Computed values

According to HSE06-D3(BJ)//r2SCAN+rVV10, the etch step (*O)Si(OH)3 + H2O(g) → *OH + Si(OH)4(g) (H2O breaking the last Si-O back bond, with a neighbouring group of the surface as the proton's relay; once the site has reacted with 1 H2O) on α-quartz SiO2(0001) with a geminal silanol density of 9.7 nm⁻² (lateral cell size: 1.44 nm²) has a computed thin-slab bandgap (before the etch step, surface states included) of 7.48 eV, an energy of the highest occupied state of the initial slab, referenced to vacuum of -8.87 eV, a lowest unoccupied level of the slab relative to the vacuum level before reaction of -1.38 eV, a computed Eg of the thin slab at the TS, surface states included of 7.00 eV, a computed thin-slab band gap including surface states after the reaction step and removal of any gaseous product of 7.41 eV and a slab HOMO energy vs. vacuum after reaction, with any gas-phase product removed of -9.06 eV.
At the r2SCAN+rVV10 level, the reaction O-H* + AlMe2(OiPr) → O-AlMe(OiPr)* + CH4 (first ligand exchange) on amorphous InGaZnO4 with a surface OH density of 6.9 nm⁻² (computational cell spanning 1.16 nm^2) (remark: one patch of a glass that a learned potential made) shows a computed electronic gap of the thin slab model with its surface states prior to the reaction step of 1.87 eV and a computed thin-slab band gap including surface states after the reaction and removal of any gaseous product of 1.81 eV.